Calculated properties

Au3 Pd4 in Immm / HSE06 hybrid DFT / density of states within about 0.2 eV of the Fermi energy: 0.557 states/eV per atom
Al1 Pb2 Ti5(101) surface in I4/mcm, 9.3 Å film / WC / density of states within about 0.2 eV of the Fermi energy: 1.376 states/eV per atom